Computed values

Si$_2$N$_2$O/Si(001) interface, Si dangling bond (backed by three Si, a centre of the Pb family) near the interface, 0.8 Å into the Si from interface 1, total charge +1, reaction: among the atoms of Si-H + H in a bond of the channel, a step that breaks Si-H and forms Si-Si and H-H by HISS (remark: one path at one site in one model; the H2 is bound to the site; the same calculation in HSE06 missed its lab check) → energy of the initial state relative to the neutral dangling bond alone, H2 in the gas and a hole at the valence edge of Si -0.72 eV, energy of the final state relative to the neutral dangling bond alone, H2 in the gas and a hole at the valence edge of Si -0.03 eV
Si$_4$O$_5$N$_2$/Si(001) interface, Si dangling bond (backed by three Si, a model of the Pb1 centre) near the interface, 1.0 Å into the Si from interface 2, total charge +1, reaction: Si-H + H in a bond of the channel → bare Si + H2 by HISS (remark: one path at one site in one model; the H2 is bound to the site; the reactants have a lower arrangement; the same calculation in HSE06 missed its lab check) → energy of the initial state relative to the neutral dangling bond alone, H2 in the gas and a hole at the valence edge of Si -0.37 eV